Calculated properties

Crystal; Space group; Case; Theory; Remark; Result
substrate-free HfO₂ film with a thickness of 4 cation layers, cut parallel to the (001) plane of the polar Pca21 crystal; -; polar axis [001], adsorbed species: OH⁻ (positive face) and H⁺ (negative face), 1 each per 26 Å²; r²SCAN+rVV10; not checked against measurements; "interplanar spacing of cation planes 1 and 2, indexed from the surface the polarization points toward 2.414 Å; interplanar spacing of cation planes 2 and 3, indexed from the surface the polarization points toward 2.520 Å; interplanar spacing of cation planes 3 and 4, indexed from the surface the polarization points toward 2.475 Å"
gallium zinc oxide (amorphous, 2 Ga per 1 Zn); -; "O atom (bonded to 2 Ga and 1 Zn; 3.65 Å from the defect) at interstitial H (charge -1; as a hydroxyl; nearest metals Zn at 2.6 Å, Zn at 2.6 Å, Zn at 2.6 Å, Zn at 2.7 Å and Zn at 2.7 Å)"; DFT (r2SCAN); "such values missed their lab check; a learned potential made the glass; metals trap two of the electrons, and in HSE06 such forms are almost never as stable as charge +1; includes a lasting rearrangement of the glass"; "C_Q (e²qQ/h) of ¹⁷O 5.67 MHz; η (EFG) 0.23"
gaseous Ge(allyl)Me3; -; name: (allyl)trimethylgermane; ωB97M-V without VV10//ωB97X-D3(BJ); not checked against measurements; α_iso (static, electronic) 16.1 Å^3
bare W(110); -; "(cyclopentadienyl)tris(dimethylamido)hafnium adsorbed on a full inhibitor layer of iodoethane (bound by EtI → C2H4* + I* + ½ H2; 2.7 per nm²), less one molecule per cell,, 1.48 nm² cell"; transition-state theory on r²SCAN+rVV10; "not checked against measurements; the inhibitors move aside, over an unknown barrier; the reference layer relaxed to a lower form; with estimated vibrations"; "kB T² d ln k_des/dT for molecular desorption at 250 °C 1.41 eV; log10 of the frequency factor for molecular desorption in s⁻¹ at 250 °C 24.0; log10(k_des/s⁻¹) for molecular desorption at 150 °C 7.2; log10(k_des/s⁻¹) for molecular desorption at 250 °C 10.4; log10(k_des/s⁻¹) for molecular desorption at 350 °C 12.6"
an adlayer of IrCp on Si-terminated IrSi(011) (axes b < a < c); -; 1.57 nm² cell; rev-vdW-DF2; not checked against measurements; average formation energy per adsorbate at a coverage of 4.4 nm⁻², relative to bulk Ir and gas-phase CH₄ and H₂ 5.67 eV
amorphous Al2O3 with 7.2 OH per nm²; -; "bis(tert-butylimido)bis(dimethylamido)molybdenum adsorbed on a full inhibitor layer of bis(dimethylamino)dimethylsilane (bound by SiMe2(NMe2)2 + H* → SiC4H12N* + C2H7N; 1.8 per nm²), less one molecule per cell,, 1.11 nm² cell"; rev-vdW-DF2//r²SCAN+rVV10; "not checked against measurements; crowded by its periodic images; it binds more strongly between the inhibitors; one patch of a glass that a learned potential made; the slab has a lower form"; molecular E_ads, negative for exothermic adsorption -1.10 eV
aluminium nitride (AlN); -; Si_Al-O_N complex, most stable geometry for each charge state; DFT (r2SCAN); "the pair may not be bound; its two charges lie on unlike sites or axes; not checked against measurements"; "(2+/0) transition level above the valence band 3.26 eV; shift per unit pressure of the (+2/0) defect level measured from the valence band edge, ET − EV 16 meV/GPa; rate of change with pressure of EC − ET for the (+2/0) level 26 meV/GPa"
Si-for-Hf substitution at the (010)-plane 180° ferroelectric domain wall in o-phase (Pca2_1) HfO₂; -; tetragonal order retained and polar layers in registry across the DW, defect charge 0, site (0, 0, 0) of the nonpolar reference cell, 1 defect/53 Å² of DW; HSE06 on r²SCAN+rVV10 geometries; "not checked against measurements; the wall slides freely from some places; the wall is held partway through a step, so it depends on the defects' spacing"; defect-to-DW binding energy (positive means attraction) 0.875 eV
α-cristobalite SiO2(101) with 4.9 F per nm²; -; ligand transfer F* + GeCl4 → Cl* + GeFCl3, which hands Cl to a top Si atom (originally bonded to 3 O and 1 F), 1.63 nm² cell; r²SCAN+rVV10; -; "zero-point vibrational energy correction to the barrier from the adsorbed state -0.02 eV; ZPE correction to the transition-state energy (vs. separated reactants) -0.01 eV; zero-point vibrational energy correction to the adsorption energy before reaction 0.01 eV; ΔE_ZPE for the reaction, from isolated reactants to isolated products -0.01 eV"
monoclinic Al₇BN₈; Cm; P_B defect, alloy with ordered site occupancies; DFT (r2SCAN); -; "Bader charge of the P atom in charge state +2 3.49 e; Bader charge of the P atom in charge state 0 1.97 e; Bader charge of the P atom in charge state -2 0.49 e"
zinc-blende Ge₀.₅Si₀.₅; -; Pd_Si defect; DFT (r2SCAN); the spin is unsure; "unpaired electron count at charge 0 0.0; unpaired electron count at charge -1 1; m_loc(Pd), q = -1, PAW-sphere projection 0.21 μB"
amorphous In-Ga-Zn oxide (In:Ga:Zn = 2:2:1); -; "In atom (bonded to 5 O and 1 H; to 5 O without the defect; 1.83 Å from the defect) at interstitial H (charge -1; as H on metal; nearest metals Zn at 1.8 Å, In at 1.8 Å, Ga at 2.5 Å, Ga at 3.1 Å and In at 3.2 Å)"; DFT (r2SCAN); "such values missed their lab check, which had only other elements; a learned potential made the glass; usually not the lowest form at this charge"; "¹¹⁵In C_Q 235 MHz; η (EFG) 0.12"
unmodified copper (111); -; ordered monolayer of the thiol C12H26S (R-SH → RS* + ½ H2, R = dodecyl), 4.55 molecules per square nanometre, with 1 in the computational cell; rev-vdW-DF2; "this kind of calculation missed its lab check; without the metal adatoms that real thiolates bind; such tilts were far too large"; cant angle of the chains from the surface normal 38 deg
non-crystalline In–Ga–Zn oxide with [In]:[Ga]:[Zn] = 1:1:2; -; "O atom (bonded to 3 Zn; to 4 Zn without the defect; 1.63 Å from the defect) at interstitial H (charge -1; as a hydroxyl; nearest metals Zn at 2.5 Å, Zn at 2.5 Å, Zn at 2.6 Å, Ga at 2.7 Å and In at 2.8 Å)"; DFT (r2SCAN); "not checked against measurements; a learned potential made the glass; metals trap two of the electrons, and in HSE06 such forms are almost never as stable as charge +1; includes a lasting rearrangement of the glass; without the cell's charged background, about 0.2 eV higher per unit of positive charge; with the core hole its sign may differ"; "ΔEB(O 1s, initial state) with respect to the pristine-film O average -0.66 eV; O 1s binding energy shift without final-state effects, relative to the same atom in the absence of the defect -0.65 eV"
non-crystalline In–Ga–Zn oxide with [In]:[Ga]:[Zn] = 2:1:2; -; "Zn atom (bonded to 4 O; 3.80 Å from the defect) at an O vacancy (charge 0; the missing O was bonded to 3 In and 1 Ga; nearest metals Ga at 1.8 Å, In at 2.0 Å, In at 2.4 Å, In at 2.5 Å and Ga at 3.5 Å)"; DFT (r2SCAN); "not checked against measurements; a learned potential made the glass; with the core hole its sign may differ"; "ΔEB(Zn 1s, initial state) with respect to the pristine-film Zn average 0.30 eV; Zn 1s binding energy shift without final-state effects, relative to the same atom in the absence of the defect -0.03 eV"
dissociative attachment of a free electron to RuOBr₂ (gas phase, products RuBr₂⁻ and O); -; -; B2GP-PLYP-D3(BJ)//ωB97X-D3(BJ); "not checked against measurements; a ground state's spin is unsure"; thermodynamic energy threshold E_thr at 0 K 2.03 eV
gaseous CuCp(OH); -; name: (cyclopentadienyl)(hydroxo)copper; ωB97X-D3(BJ); -; "charge on the Cu atom from Hirshfeld population analysis (HPA) 0.53 e; Hirshfeld charge on the Cp ligand -0.17 e; OH group charge (Hirshfeld) -0.36 e; Hirshfeld spin density on Cu 0.49; Hirshfeld spin population on the Cp ligand 0.33; integrated spin density on the OH ligand (Hirshfeld partitioning) 0.18"
precursor complex for gas-phase formation of MoO(NH₂)(OH)Cl₂ by addition of MoO₂Cl₂ and NH₃; -; spin multiplicity 1; ωB97M-V//ωB97X-D3(BJ); not checked against measurements; enthalpy minus the summed enthalpies of the isolated reactants, all at 298 K -68.2 kJ mol⁻¹
gas-phase dissociation SiF2(NEt2) → SiF(NEt2) + F; -; -; ωB97M-V//ωB97X-D3(BJ); not checked against measurements; bond dissociation energy at 0 K 4.33 eV
adsorbed CHCHCHCCHCHO on Ir(111); -; -; rev-vdW-DF2; this method missed its lab check; reaction energy to form it from the gases CH₄, H₂O and H₂ 5.58 eV
hydroxylated monoclinic ZrO₂(1̄11) with 4.5 bridging OH nm⁻²; -; reaction O-H* + Mo(NtBu)2(NMe2)2 → O-Mo(NtBu)2(NMe2)* + HNMe2 (Mo(NtBu)2(NMe2)2 = bis(tert-butylimido)bis(dimethylamido)molybdenum), 1.33 nm² supercell, gas pressure 10 Pa; transition-state theory on r²SCAN+rVV10; "this method missed its lab check on sticking probabilities; a lower path may exist; includes a rearrangement of the surface"; "log₁₀ of the net reaction rate per surface site (s⁻¹) at 150 °C, side reactions ignored 4.1; log₁₀ of the net reaction rate per surface site (s⁻¹) at 250 °C, side reactions ignored 4.1; log₁₀ of the net reaction rate per surface site (s⁻¹) at 350 °C, side reactions ignored 3.9; log₁₀ of the net reaction rate per surface site (s⁻¹) at 450 °C, side reactions ignored 2.8"
zinc-blende GaP; F-43m; Ge on P's site, charge -1, no free-carrier scattering, 1e20 defects/cm³; r²SCAN + T-matrix and Boltzmann transport; this method missed its lab check on dopants that give free carriers; lattice thermal conductivity at 300 K with defect scattering from the mass difference only 74.1 W/(m·K)
wurtzite AlN with Sr on 8.33% of the cation sites and Si on 8.33% of the cation sites; -; stress-free, one quasi-random Al40Sr4Si4N48 cell, single domain; DFT-LDA; the same calculation in r2SCAN+rVV10 missed its lab check; "piezoelectric charge constant d33 6.1 pm/V; piezoelectric charge constant d31 -2.6 pm/V; piezoelectric charge constant d15 -4.8 pm/V; effective thin-film piezoelectric constant d33,f, clamped in plane, along c 4.30 pm/V"
pristine W(110) compared with an amorphous Si₃N₄ surface carrying 4.3 NH₂ and 4.3 NH groups per nm²; -; initial uptake of tris(tert-butoxy)(hydroxy)silane with no inhibitor, P_prec = 10 Pa; transition-state theory on optB88-vdW//r²SCAN+rVV10 (no better than guessing on published processes); "r2SCAN+rVV10 missed its lab check on sticking probabilities; first steps on ideal surfaces, not a film's selectivity; one patch of a glass that a learned potential made; the limits are for a further step that takes 1 s or no time; the slab has a lower form; this approach missed its lab check on selectivity; uptake on Si3N4 may be too low"; "lower bound on the base-10 logarithm of the uptake rate on W(110) relative to Si₃N₄ at 250 °C 0.1; lower bound on the base-10 logarithm of the uptake rate on W(110) relative to Si₃N₄ at 350 °C 0.6; upper limit of log10 of the uptake rate on W(110) over that on Si₃N₄ at 250 °C 1.1; upper limit of log10 of the uptake rate on W(110) over that on Si₃N₄ at 350 °C 4.1"